{"formula": "CoFe", "sg": "Cmmm", "case": "uniaxially strained by -1% along [001]", "experimental value": "unstrained CoFe (Pm-3m): ordered moment = 2.9 μB (for Fe)", "xc": "SCAN", "mean density of states in a window of roughly ±0.2 eV centred on EF [states/eV per atom]": 0.489, "mean Fermi velocity ⟨vF⟩ [10⁵ m/s]": 5.718, "DOS spin polarization near EF [%]": -44.01, "maximum site-projected spin moment [μB]": 2.775, "strain energy Es [meV/atom]": 1.491, "σ (uniaxial, tension positive) [GPa]": -2.959}
{"formula": "AgO4Y2", "sg": "I4/mmm", "case": "P = 16 GPa", "xc": "DFT-PBEsol", "unit cell dimension a [Å]": 3.912, "c-axis lattice parameter [Å]": 10.85, "D_calc [g/cc]": 6.994, "avg. NN distance rNN [Å]": 2.107, "minimum first-shell coordination distance d_min of Y [Å]": 2.221, "longest Y–X distance (X = first-shell neighbor) [Å]": 2.221}